{"formula": "amorphous 2:1:1 indium-gallium-zinc oxide", "case": "O atom (bonded to 3 In and 1 Zn; 3.24 Å from the defect) at an O vacancy (charge 0; the missing O was bonded to 2 In, 1 Ga and 1 Zn; nearest metals Ga at 1.7 Å, In at 2.0 Å, In at 2.2 Å, Zn at 2.2 Å and Zn at 3.1 Å)", "xc": "LAK on r²SCAN geometries", "remark": "such values missed their lab check; a learned potential made the glass; it may ionize in a larger cell", "NQCC C_Q for ¹⁷O [MHz]": 1.57}
{"formula": "B(NH2)⁺ → B⁺ + NH2 (gas phase)", "xc": "ωB97M-V//ωB97X-D3(BJ)", "remark": "not checked against measurements", "dissociation energy at 0 K [eV]": 4.91}
{"formula": "pristine monoclinic HfO2(-111)", "case": "F atom (bonded to Hf of the surface) of reacted ClF3 (split into ClF (on O) and 2 × F (on Hf)), surface coverage 0.76 nm⁻²", "xc": "PBEsol ΔSCF on r²SCAN+rVV10 geometries", "remark": "not checked against measurements; other products may be lower", "F 1s XPS chemical shift from gas-phase ClF3 (reference averaged over its chemically distinct F atoms bonded to Cl) [eV]": -3.36}
{"formula": "a free-standing (100) film of 6 cation layers cut from rutile (P42/mnm) TiO2", "case": "2×2 cell, with 8 H2O taken up on each face per 54 Å² cell", "xc": "r²SCAN+rVV10", "remark": "not checked against measurements", "interlayer spacing between cation layers 1 and 2 (numbered from the surface, averaged over both faces) [Å]": 2.285, "interlayer spacing between cation layers 2 and 3 (numbered from the surface, averaged over both faces) [Å]": 2.314, "interlayer spacing between cation layers 3 and 4 (numbered from the surface, averaged over both faces) [Å]": 2.281}
{"formula": "beta-N4Si3", "case": "antimony replacing nitrogen, charge +1, spin 1/2, on the N site with 3 Si at a mean 1.74 Å, about Cs symmetry, nucleus: Sb with 3 Si at 2.41 to 2.61 Å and 2 N at 2.69 Å, part of the defect and with the most spin", "xc": "PBEsol on HSE06 geometries", "remark": "this charge is never the stable one", "¹²¹Sb quadrupolar coupling constant CQ [MHz]": -375, "site spin magnetisation (Voronoi-cell integration) [electrons]": 0.323}
{"formula": "gaseous GeH(NMe2)", "case": "name: (dimethylamido)hydridogermanium", "xc": "ωB97M-V//ωB97X-D3(BJ)", "Ge 4p character of the orbital vacated on vertical ionization [%]": 50, "Ge 4s character of the orbital vacated on vertical ionization [%]": 22, "H 1s character of the orbital vacated on vertical ionization [%]": 19, "rms radius of the hole orbital for vertical ionization [Å]": 1.7}
{"formula": "cubic AsIn", "sg": "F-43m", "case": "vacant As lattice site, in the q = +1 charge state", "xc": "HSE", "remark": "a lower structure may have been missed; this charge state may not be the stable one", "distance of the 2 nearest-neighbour In atoms from the vacant lattice site [Å]": 2.19, "vacancy–In distance (3rd to 4th nearest In atoms) [Å]": 3.14}
{"formula": "gas-phase reaction TaOF3 → TaOF2 + F", "xc": "CCSD(T)//PBE0-D3(BJ)", "bond dissociation enthalpy at 298 K [kJ mol⁻¹]": 629.4}
{"formula": "gas-phase reaction SiCl(CH3)3 + cyclo[NHSiH2NHSiH2] → Si(CH3)3(cyclo[NSiH2NHSiH2]) + HCl", "case": "second reactant: a molecular model of a silazane ring of two Si; surface modeled: silicon nitride", "xc": "r²SCAN-D4//ωB97X-D3(BJ)", "remark": "not checked against measurements; a structure keeps a stray imaginary mode", "ΔH of reaction at 298 K [kJ mol⁻¹]": 30.0}
{"formula": "the reaction CH3* + O* → CH2* + OH* on Ni(111)", "xc": "optB88-vdW//rev-vdW-DF2", "remark": "not checked against measurements", "reaction energy with each species adsorbed separately [eV]": 0.25}
{"formula": "the aqueous cleavage of the Si-N bond of Si(NH2)2-NH in the ring Si(NH2)2NH(SiH2NH) (a cluster model of silicon nitride) by HF", "case": "3 further explicit waters, etchant at 1 mol/L, associative path", "xc": "ωB97M-V/C-PCM//B3LYP-D4", "remark": "this method missed its lab check", "free energy of the pre-reaction complex with respect to the isolated reactants at 25 °C [kJ mol⁻¹]": 20.3, "relative Gibbs energy of TS1 (Si-F formation, 25 °C, separated reactants taken as zero) [kJ mol⁻¹]": 21.0, "relative Gibbs energy of intermediate 1 (adduct, 25 °C, separated reactants = 0) [kJ mol⁻¹]": -35.9, "relative free energy of the second transition structure (H transfer) at 25 °C, with the sum of the isolated reactants set to zero [kJ mol⁻¹]": -20.0, "ΔG(separated reactants → adduct Int2) at 25 °C [kJ mol⁻¹]": -22.8, "Gibbs free energy of TS3 (Si-N bond cleavage and H transfer) relative to the separated reactants at 25 °C [kJ mol⁻¹]": -22.8}
{"formula": "CpH adsorbed on Si-terminated CoSi2(111)", "xc": "r²SCAN+rVV10//rev-vdW-DF2", "remark": "the same calculation in rev-vdW-DF2 missed its lab check on binding energies", "G_ads (harmonic), 10 Pa, 200 °C [eV]": 0.04, "G_ads (harmonic), 10 Pa, 300 °C [eV]": 0.34, "G_ads (harmonic), 10 Pa, 400 °C [eV]": 0.63}
{"formula": "cubic Ir", "sg": "Fm-3m", "case": "substrate-free layer, 4.04 nm thick, parallel to the (100) plane, thickness 21 ML, temperature 300 K, current direction [011], resolved by atomic-sphere weights", "xc": "r²SCAN", "remark": "a lower magnetic state may have been missed", "fraction of the ballistic conductance carried by layer 1 from the top [%]": 5.9, "fraction of the ballistic conductance carried by layer 2 from the top [%]": 4.7, "fraction of the ballistic conductance carried by layer 3 from the top [%]": 4.3, "fraction of the ballistic conductance carried by layer 4 from the top [%]": 4.7, "fraction of the ballistic conductance carried by layer 5 from the top [%]": 4.4, "fraction of the ballistic conductance carried by layer 6 from the top [%]": 4.5}
{"formula": "calcium- and tantalum-codoped wurtzite AlN, with 33.3% and 16.7% of cation sites occupied, respectively", "case": "fully relaxed, single Al24Ca16Ta8N48 SQS, single domain", "xc": "GGA-PBEsol", "remark": "not checked against measurements", "C11 [GPa]": 187, "C12 [GPa]": 109, "C13 [GPa]": 91, "C33 [GPa]": 119, "C44 [GPa]": 66}
{"formula": "H_i near the HfO2/SiO2/Si0.5Ge0.5(001) interface (Si0.5Ge0.5 strained to Si)", "case": "0.3 Å into the Si0.5Ge0.5 from interface 1, the upper (001) face of Si0.5Ge0.5 against SiO2, bonded to 1 Ge + 1 Si at charge +1, bonded to 1 Si at charge -1", "xc": "HSE", "remark": "one site in one model; a lower state of another sort isn't counted; this method missed its lab check", "effective correlation energy U_eff at charge state 0 [eV]": -0.22}
{"formula": "SiO2(101) surface in the α-cristobalite phase with a silanol number of 4.9 OH/nm² (single silanols)", "case": "etch step (*O)3GeF + HF(g) → (*O)2GeF2 + *OH (HF breaking the Ge-O back bond; Ge in place of the reacting Si atom), A_cell = 1.63 nm²", "xc": "HSE06-D3(BJ)//r²SCAN+rVV10 with a CCSD(T) cluster correction", "remark": "not checked against measurements", "binding energy of the reactant to the surface (negative if bound) [eV]": -0.61, "E(product) − E(separated reactants) [eV]": -0.08}
{"formula": "gas-phase dissociative ionization e⁻ + GaCl2(OiPr) → GaCl(OiPr) + Cl⁺ + 2 e⁻", "xc": "PBE0-D3(BJ)//ωB97X-D3(BJ)", "remark": "not checked against measurements", "0 K thermochemical threshold energy [eV]": 17.11}
{"formula": "alpha-Ga2O3", "sg": "R-3c", "case": "Nb on Ga's site", "xc": "DD-RSH-CAM", "luminescence band width at 300 K for capture of a hole by the defect with charge +1 [eV]": 0.76}
{"formula": "the gas-phase dissociative ionization e⁻ + VH4 → VH3⁺ (rearranged) + H + 2 e⁻", "xc": "PBE0-D3(BJ)//ωB97X-D3(BJ)", "remark": "not checked against measurements", "0 K thermochemical threshold energy [eV]": 8.41}
{"formula": "bare Si(100), with buckled dimers (p(2×2))", "case": "band of the symmetric C-H stretch of CH2 bonded to C and N (the lower in wavenumber of 2 such; one mode per cell) at the reacting site after the step Hf(NEtMe)4 → Hf(NEtMe)3* + NEtMe*, 1.2 nm² cell", "xc": "rev-vdW-DF2", "remark": "the product may have lower forms", "mean bond length ⟨r⟩ of the stretching bonds [Å]": 1.114}
{"formula": "GaN, layered hexagonal, buckling suppressed by constraint, Sc dopant on 45.8% of cation sites", "case": "cell and ions relaxed to zero stress, single Ga26Sc22N48 SQS cell", "xc": "r²SCAN+rVV10", "remark": "not checked against measurements", "relative energy with respect to the wurtzite phase [meV per formula unit]": 107.5}
{"formula": "wurtzite AlN", "case": "carbon replacing aluminum, direction-averaged, neutral charge state, spin S = 1/2, off-site carbon, concentration 1x10^20 cm^-3", "xc": "r²SCAN + T-matrix and Boltzmann transport", "remark": "this method missed its lab check; leaves out scattering by the defect's spin or reorientation", "κL reduction at 300 K [%]": 43, "Δ(1/κ) at 300 K [m K/kW]": 2.2}
{"formula": "RuCp adsorbed on Ru(0001) precovered with 3.9 O per nm²", "case": "slab cell with a surface area of 1.02 nm²", "xc": "optB88-vdW//rev-vdW-DF2", "remark": "the same calculation in rev-vdW-DF2 missed its lab check on clean surfaces", "formation energy with Ru(s), CH4(g) and H2(g) as reference states [eV]": 5.42, "adsorption energy relative to that on the clean surface (positive = destabilized) [eV]": 0.54}
{"formula": "gas-phase reaction [Hf(NH2)4]2 → 2 Hf(NH2)4", "xc": "a collision-limit estimate on ωB97M-V//PBE0-D3(BJ)", "remark": "not checked against measurements", "log10 of an upper bound on the high-pressure rate constant in s⁻¹ at 200 °C": 3.0, "log10 of an upper bound on the high-pressure rate constant in s⁻¹ at 300 °C": 6.2, "log10 of an upper bound on the high-pressure rate constant in s⁻¹ at 400 °C": 8.4}
{"formula": "asymmetric 43.2° grain boundary (5 -8 4)/(-10 -2 1) (Σ35) in CsCl-type RuAl", "xc": "r²SCAN", "ΔV/A [Å]": 0.28, "shortest Al-Al contact [Å]": 2.59, "shortest aluminum-ruthenium distance [Å]": 2.35, "shortest Ru-Ru contact [Å]": 2.51}
{"formula": "CH3OH adsorbed on the Rh(111) surface", "xc": "optB88-vdW//rev-vdW-DF2", "remark": "the same calculation in rev-vdW-DF2 missed its lab check", "binding energy to the surface (negative if bound) [eV]": -0.70, "ΔEf (vs. CH4(g), H2O(g), H2(g)) [eV]": 0.45}
{"formula": "the gas-phase dissociation BF(OH)2⁺ → B(OH)2 + F⁺", "xc": "ωB97M-V//ωB97X-D3(BJ)", "remark": "not checked against measurements", "dissociation energy at 0 K [eV]": 12.54}
{"formula": "Al2O3 (amorphous, 7.2 surface F per nm²)", "case": "W atom (bonded to 6 F, and to O of the surface) of intact adsorbed WF6, surface coverage 0.90 nm⁻²", "xc": "PBEsol ΔSCF on r²SCAN+rVV10 geometries", "remark": "its lab check passed, but had no case like this; one small patch, and a learned potential made the glass; the surface is metastable, as it has a lower form; its calibration, in a metal, may not carry over; a bond of the surface opens; less sure, as electrons probably drifted into a level that the hole pulls down; functionals disagree widely; less sure for a transition metal in a compound", "binding energy Eb of the tungsten 4f7/2 level with respect to the vacuum level of the surface without adsorbates (calibrated to one measured line) [eV]": 43.90}
{"formula": "Mo(110) (clean surface)", "case": "reaction Mo(CO)6 → Mo(CO)5* + CO* at a full inhibitor layer of trimethoxy(propyl)silane (bound by Si(nPr)(OMe)3 → SiC5H13O2* + CH2O* + ½ H2; 2.0 per nm²), 1.54 nm² periodic slab, gas held at 10 Pa", "xc": "transition-state theory on optB88-vdW//r²SCAN+rVV10", "remark": "not checked against measurements; from a constrained structure, not a true saddle; other bonds change too; the inhibitors move aside, over an unknown barrier; the top may be a constrained point on the way into the layer; with estimated vibrations", "log10 of the net rate per site in s⁻¹ at 150 °C, ignoring competing reactions": -5.3, "log10 of the net rate per site in s⁻¹ at 250 °C, ignoring competing reactions": -4.4, "log10 of the net rate per site in s⁻¹ at 350 °C, ignoring competing reactions": -3.7}
{"formula": "ion-pair production in the gas phase (e + InCl(OH2) → In(OH2)⁺ + Cl⁻ + e)", "xc": "B2GP-PLYP-D3(BJ)//ωB97X-D3(BJ)", "remark": "not checked against measurements", "0 K thermochemical threshold energy [eV]": 6.10}
{"formula": "P2(ads) on Al3Ti(110) with Al termination", "xc": "r²SCAN+rVV10//rev-vdW-DF2", "remark": "the same calculation in rev-vdW-DF2 missed its lab check", "ΔEf [PH3(g)/H2(g) reference] [eV]": -2.06}
{"formula": "o-Hf0.5Zr0.5O2(100) on a-SiO2", "case": "Si atom (bonded to 3 O at 1.62 to 1.71 Å and 1 Hf at 2.99 Å; 1.3 Å from the defect's centre; 0.4 Å into the amorphous SiO2 from the interface) at an O vacancy (charge 0; 0.3 Å into the orthorhombic Hf0.5Zr0.5O2 from the interface) in a stack", "xc": "HSE", "remark": "one small model of the interface; the alloy is an ordered stand-in", "silicon partial atomic charge (IAO scheme, ground state) [e]": 1.03}